Simulation summary

Task: estimate the HSE06 hybrid DFT result for the (100) surface of Mn$_{4}$Co$_{3}$Ni in I4/mmm (d$_{slab}$ = 10.0 Å).
Answer: magnetic moment 2.59 μ_B/atom

Task: estimate the GGA-PBEsol result for KMoPO5Cl in P4/nmm.
Answer: magnetic moment 0.11 μ_B/atom

Q: What does HSE06 hybrid DFT give for the (10-10) surface of LiTl$_{2}$TiCl$_{6}$ in R-3 (d$_{slab}$ = 4.0 Å)?
A: The magnetic moment is 0.10 μ_B/atom.

Task: estimate the r²SCAN+rVV10+SOC result for FeWO4Cl in P4/nmm (remark: not the ground state).
Answer: magnetic moment 0.71 μ_B/atom